First-principles data

Rb2ZrTe3 (P21/c) by r²SCAN+rVV10 -> shear modulus of elasticity 7 GPa, Young's modulus 18 GPa
B2 ZrZn by r²SCAN -> shear modulus of elasticity 53 GPa, Young's modulus 137 GPa
LiLuTeS (P3m1) by r²SCAN+rVV10 -> shear modulus of elasticity 18 GPa, Young's modulus 47 GPa
Ag3O (P-31m) by r²SCAN -> shear modulus of elasticity 31 GPa, Young's modulus 86 GPa
Pd2Te3 (R-3m) by r²SCAN+rVV10 -> shear modulus of elasticity 28 GPa, Young's modulus 73 GPa
LiMgAlF6 (P321) by r²SCAN+rVV10 -> shear modulus of elasticity 52 GPa, Young's modulus 130 GPa
calcite-type indium(III) borate by r²SCAN -> shear modulus of elasticity 77 GPa, Young's modulus 202 GPa
TiGaGe (Cmcm) by r²SCAN -> shear modulus of elasticity 78 GPa, Young's modulus 192 GPa
rock-salt yttrium monobismuthide by r²SCAN -> shear modulus of elasticity 36 GPa, Young's modulus 90 GPa
AlSiP3 (Pnma) by r²SCAN -> shear modulus of elasticity 68 GPa, Young's modulus 164 GPa
ScTaN2 (P63/mmc) by r²SCAN -> shear modulus of elasticity 212 GPa, Young's modulus 512 GPa
Pr2Ni3Ge5 (Ibam) by r²SCAN -> shear modulus of elasticity 62 GPa, Young's modulus 157 GPa